DFT results

* NiGaSbS4 (Pnma): r2SCAN+rVV10 formation energy per atom -0.51 eV per atom
* ZnBe3P2N6 (P1): r2SCAN B0 216 GPa
* lutetium molybdenum oxide LuMoO3 (P-1): r2SCAN crystallographic density Dx 8.93 g/cm³, energy relative to competing phases -13 meV/atom, cohesive energy Ec 6.61 eV per atom
* Ba6Ni3Sc2IrO18 (R-3m), transition: Néel: HSE06 fit to orders Curie–Weiss temperature ΘCW from a spin-model fit to HSE06 energies of magnetic orders -118 K
* (0001)-oriented ε-diiron nitride surface: r2SCAN γ_surf 1.55 J m-2
* Sr3Ca5Mn8O24 (Pmc21): r2SCAN with spin-orbit coupling canting-induced net magnetic moment per magnetic atom 0.058 μB, angle of spin canting 1.17 degrees
* molybdenum nitride Mo7N24 (Im-3m): r2SCAN total magnetic moment per atom 0.00 Bohr magnetons per atom
* Ta4Ge (I4/mmm): r2SCAN formation energy per atom -0.09 eV per atom